Calculated properties

HSEsol run on ordered Mg₀.₄Hg₀.₂Zn₀.₄Se [No. 119] finished: theoretical electronic band gap = 1.77 eV
r2SCAN run on Zn₄AlGaO₇ [No. 194], ε_biax = +3% in the (0001) plane finished: a = 3.260 Å, cell length c = 32.27 Å, crystallographic density Dx = 5.258 g/cc, average distance from each atom to its closest neighbor = 1.968 Å, shortest center-to-vertex distance in the Zn coordination polyhedron = 1.970 Å, maximum distance from Zn to its first-shell neighbors = 1.987 Å
HSE06+D3 run on AlF₂Br [No. 12] finished: cell volume per atom = 22.8 Å³/atom
OFR2 run on TiCuAl [No. 74] (remark: doubtful: it includes the strain energy of another functional's geometry) finished: formation energy per atom = -0.38 eV/atom